DFT results

K2PdSeS (C2/m) by r²SCAN+rVV10 → formation energy -1.06 eV/atom
Lu2RuHg (P4/mmm) by DFT-PBEsol → logarithmic mean energy of the phonons that couple 9.2 meV, product of λ and the phonons' mean square energy 40 meV²